Computed values

Within rSCAN, orthorhombic PtPdHgIn (space group Pmmm) is found to have a calculated band gap of 0.0 eV. Ba2YInAg2S2Se4 (space group C2/m) was studied in rev-vdW-DF2, where its calculated band gap equals 0.5 eV. Within DD-r2SCANH, cubic perovskite potassium cadmium fluoride (constrained to the RbCdF3 lattice) is found to have a calculated band gap of 8.1 eV. Within HSE06, RhCo7 (space group P-6m2) (-2.4% biaxial strain in the (11-20) plane) is found to have a calculated band gap of 0.0 eV.